[r²SCAN+rVV10//rev-vdW-DF2] Rh(C2H4)Cp adsorbed on Al/Rh-terminated RhAl(110) (remark: the same calculation in rev-vdW-DF2 missed its lab check): formation energy with Rh(s), CH₄(g) and H₂(g) as reference states = 7.49 eV
[PBEsol ΔSCF on r²SCAN+rVV10 geometries] Ru(0001) surface with a monolayer of hydrogen adsorbed at fcc hollow sites, surface Ru atom (bonded to 2 H and 9 Ru, and to 2 C of the adsorbate; 0.2 Å above the adsorbate-free surface's top heavy atom) beside reacted C2H2 (turned into C2H3 (with H from the slab, on Ru)), coverage = 0.99/nm2 (remark: other products may be lower): Ru 3d5/2 XPS peak position on a Fermi-referenced binding-energy scale calibrated with one measured line = 279.97 eV, E_B(Ru 3d5/2) − E_B(substrate Ru 3d5/2) = -0.02 eV
[r2SCAN meta-GGA] substitutional Sn on an In site with added H near the amorphous Al₂O₃/amorphous In₃GaZn₂O₈ interface, depth in a-Al₂O₃ = 0.0 Å, relative to interface 1 (remark: one site in one model; this method missed its lab check): O–H bond length in charge state +2 = 0.974 Å, harmonic O-H bond-stretching frequency, q = +2 = 3608 cm^-1, anharmonic O–H stretch-mode frequency at charge state +2 = 3410 cm^-1, harmonic ω(O-D) at charge state +2 = 2626 cm^-1, anharmonic O-D LVM wavenumber, q = +2 = 2522 cm^-1
[HSE06 hybrid DFT] B3 AlP, point defect Bᵢ (remark: a lower state may be missing; a charge may not be stable; this method missed its lab check): ε(3+/2+) − E_v = 0.48 eV, E_c − ε(3+/2+) = 1.80 eV, ε(2+/+) − E_v = 0.62 eV, E_c − ε(2+/+) = 1.67 eV